Relaxed structures from a DFT study of Sn at the Σ9 (114)[1-10] symmetric tilt grain boundary in fcc Rh

They can include metastable forms and reference structures, such as a clean host or a free molecule. Learned potentials proposed many of the starting structures, and made any amorphous part.

A bicrystal and its third vector (Rh215Sn), relaxed in r2SCAN:
216
Lattice="10.7498 0 0 5.3749 11.4019 0.0028 0 0.0061 24.536" pbc="T T T"
Rh 3.359 2.845 0.064
Rh 6.046 2.843 0.063
Rh 8.735 2.843 0.063
Rh 11.421 2.845 0.064
Rh 6.047 10.679 0.654
Rh 8.734 10.679 0.654
Rh 11.422 10.679 0.658
Rh 14.109 10.679 0.658
Rh 3.359 6.332 1.082
Rh 6.047 6.33 1.082
Rh 8.734 6.33 1.082
Rh 11.422 6.332 1.082
Rh 2.016 1.375 1.724
Rh 4.703 1.374 1.722
Rh 7.39 1.374 1.722
Rh 10.078 1.374 1.722
Rh 2.015 4.124 2.221
Rh 4.702 4.128 2.225
Rh 7.39 4.125 2.222
Rh 10.078 4.127 2.227
Rh 6.046 8.625 2.242
Rh 8.733 8.625 2.242
Rh 11.421 8.625 2.243
Rh 14.107 8.625 2.243
Rh 6.045 11.062 3.191
Rh 8.736 11.062 3.191
Rh 11.422 11.064 3.196
Rh 14.109 11.064 3.196
Rh 4.702 6.623 3.376
Rh 7.391 6.624 3.375
Rh 10.079 6.623 3.376
Rh 12.765 6.622 3.377
Rh 3.36 2.268 3.841
Rh 6.049 2.271 3.838
Rh 8.732 2.271 3.838
Rh 11.421 2.268 3.841
Rh 4.704 9.166 4.446
Rh 7.39 9.164 4.449
Rh 10.076 9.166 4.446
Rh 12.765 9.166 4.451
Rh 8.732 4.727 4.65
Rh 3.359 4.728 4.657
Rh 6.048 4.727 4.65
Rh 11.421 4.728 4.656
Rh 2.016 0.373 5.319
Rh 4.715 0.374 5.312
Rh 7.391 0.375 5.328
Rh 10.067 0.374 5.312
Rh 6.045 7.225 5.629
Rh 8.737 7.225 5.629
Rh 11.424 7.231 5.633
Rh 14.107 7.231 5.633
Rh 2.015 2.85 6.126
Rh 7.39 2.85 6.131
Rh 4.71 2.851 6.121
Rh 10.071 2.851 6.121
Rh 6.048 9.876 6.633
Rh 8.733 9.876 6.633
Rh 11.42 9.878 6.638
Rh 14.111 9.878 6.638
Rh 4.709 5.334 6.92
Rh 7.39 5.322 6.927
Rh 10.072 5.334 6.919
Rh 12.765 5.327 6.929
Rh 0.658 0.967 7.561
Rh 3.374 0.968 7.561
Rh 6.048 0.971 7.6
Rh 8.734 0.971 7.6
Rh 4.706 7.941 7.821
Rh 7.391 7.919 7.814
Rh 10.075 7.942 7.821
Rh 12.766 7.937 7.822
Rh 6.045 3.428 8.409
Rh 8.735 3.428 8.409
Rh 3.372 3.455 8.377
Rh 11.408 3.456 8.378
Rh 7.391 10.462 8.884
Rh 10.074 10.485 8.896
Rh 12.765 10.49 8.897
Rh 15.457 10.484 8.896
Rh 3.362 6.046 9.066
Rh 6.046 6.03 9.062
Rh 8.735 6.03 9.061
Rh 11.419 6.046 9.066
Rh 7.392 1.577 10.043
Rh 6.047 8.464 10.028
Rh 8.736 8.465 10.028
Rh 11.42 8.483 10.031
Rh 14.112 8.482 10.031
Sn 2.017 1.573 10.062
Rh 4.706 1.574 10.073
Rh 10.077 1.573 10.072
Rh 4.696 4.319 10.53
Rh 7.391 4.306 10.523
Rh 10.085 4.319 10.53
Rh 12.766 4.349 10.531
Rh 6.033 10.718 11.237
Rh 8.749 10.718 11.238
Rh 11.424 10.768 11.201
Rh 14.107 10.768 11.201
Rh 3.362 6.42 11.611
Rh 6.048 6.407 11.599
Rh 8.732 6.407 11.598
Rh 11.418 6.419 11.611
Rh 6.045 2.888 12.226
Rh 8.734 2.887 12.226
Rh 3.367 2.905 12.253
Rh 11.413 2.904 12.252
Rh 12.764 8.561 12.338
Rh 4.696 8.536 12.355
Rh 7.39 8.536 12.35
Rh 10.083 8.536 12.355
Rh 2.015 0.725 12.946
Rh 4.705 0.74 12.936
Rh 7.39 0.742 12.923
Rh 10.074 0.74 12.936
Rh 4.709 5.108 13.376
Rh 7.391 5.097 13.369
Rh 10.072 5.108 13.376
Rh 12.765 5.092 13.366
Rh 6.044 10.037 14.001
Rh 8.736 10.037 14.001
Rh 11.422 10.042 13.998
Rh 14.107 10.042 13.998
Rh 2.015 2.795 14.534
Rh 4.708 2.796 14.532
Rh 7.39 2.795 14.523
Rh 10.073 2.796 14.531
Rh 6.049 7.292 14.522
Rh 8.733 7.292 14.522
Rh 11.421 7.295 14.514
Rh 14.111 7.294 14.513
Rh 2.016 0.348 15.489
Rh 4.704 0.354 15.475
Rh 7.39 0.355 15.469
Rh 10.077 0.354 15.475
Rh 3.358 4.796 15.663
Rh 6.048 4.796 15.665
Rh 8.733 4.796 15.665
Rh 11.423 4.796 15.663
Rh 7.391 9.148 16.124
Rh 4.702 9.151 16.127
Rh 10.081 9.151 16.127
Rh 12.766 9.151 16.121
Rh 3.36 2.249 16.729
Rh 6.047 2.25 16.727
Rh 8.734 2.25 16.727
Rh 11.421 2.249 16.729
Rh 4.701 6.69 16.941
Rh 7.389 6.691 16.943
Rh 10.077 6.69 16.941
Rh 12.764 6.692 16.938
Rh 6.044 11.038 17.609
Rh 8.736 11.037 17.609
Rh 11.422 11.038 17.607
Rh 14.107 11.038 17.607
Rh 2.016 4.19 17.915
Rh 4.704 4.19 17.915
Rh 7.391 4.189 17.917
Rh 10.077 4.19 17.915
Rh 6.046 8.566 18.41
Rh 8.734 8.567 18.411
Rh 11.422 8.567 18.411
Rh 14.108 8.567 18.411
Rh 2.015 1.537 18.911
Rh 4.704 1.537 18.912
Rh 7.39 1.538 18.91
Rh 10.075 1.537 18.912
Rh 3.36 6.094 19.212
Rh 6.047 6.094 19.213
Rh 8.734 6.094 19.213
Rh 11.421 6.094 19.212
Rh 7.391 10.442 19.88
Rh 10.078 10.442 19.881
Rh 12.766 10.443 19.881
Rh 15.453 10.442 19.881
Rh 3.359 3.477 20.095
Rh 6.046 3.477 20.096
Rh 8.734 3.477 20.097
Rh 11.421 3.477 20.095
Rh 4.701 7.983 20.692
Rh 7.389 7.983 20.692
Rh 10.077 7.983 20.693
Rh 12.764 7.982 20.692
Rh 0.671 0.932 21.164
Rh 3.358 0.933 21.163
Rh 6.046 0.931 21.165
Rh 8.734 0.931 21.165
Rh 4.702 5.375 21.343
Rh 7.39 5.375 21.344
Rh 10.078 5.375 21.343
Rh 12.765 5.375 21.343
Rh 2.015 2.937 22.298
Rh 4.702 2.937 22.298
Rh 7.39 2.936 22.297
Rh 10.078 2.937 22.298
Rh 6.045 9.838 22.313
Rh 8.734 9.839 22.312
Rh 11.421 9.836 22.314
Rh 14.107 9.836 22.314
Rh 3.36 7.09 22.811
Rh 6.047 7.091 22.811
Rh 8.734 7.091 22.811
Rh 11.421 7.09 22.811
Rh 2.016 0.642 23.456
Rh 4.703 0.643 23.457
Rh 7.39 0.642 23.458
Rh 10.078 0.643 23.457
Rh 4.703 4.993 23.881
Rh 7.39 4.994 23.881
Rh 10.078 4.993 23.881
Rh 12.766 4.994 23.881
Rh 4.703 8.554 24.476
Rh 7.39 8.555 24.475
Rh 10.078 8.554 24.476
Rh 12.766 8.557 24.474
